Sc2AsSe (R-3m) by DFT (PBEsol) → resistivity at 300 K 18 μΩ cm
ScRh2In (#225) by DFT (PBEsol) → resistivity at 300 K 9 μΩ cm
BaPdSb2 (#63) by DFT (PBEsol) → resistivity at 300 K 33 μΩ cm
IrCuBe2 (#225) by DFT (PBEsol) → resistivity at 300 K 6 μΩ cm
Pt2BeZn (P4/mmm) by DFT (PBEsol) → resistivity at 300 K 4 μΩ cm
C15 LuRh2 (#227) by DFT (PBEsol) → resistivity at 300 K 27 μΩ cm
LuCu2Si2 (I4/mmm) by DFT (PBEsol) → resistivity at 300 K 9 μΩ cm
LiLaSn2 (#63) by DFT (PBEsol) → resistivity at 300 K 45 μΩ cm